Crystal; Symmetry; Functional; ρ [g/cc]; ⟨d_NN⟩ [Å]; Mean bond length at the Rh site for 8-fold coordination [Å]; Mean bond length at the Ir site for 8-fold coordination [Å]
IrRhIn₂; P4/mmm; r2SCAN; 13.12; 2.784; 2.784; 2.784